First-principles data

Calculations on a C atom occupying a S lattice site (C_S) in MgCdS2 (space group P-4m2) with the study of a defect (r2SCAN, against HSE06's band edges) yield a defect's formation energy in mid-gap, under the growth that favours it of 5.14 eV.
With r2SCAN+rVV10, we obtain for a (010)-oriented surface of monazite-type SrSeO4 (remark: about 0.4 eV more on a face of like energy) a semilocal electron affinity of 3.13 eV and a semilocal ionisation energy of 7.73 eV.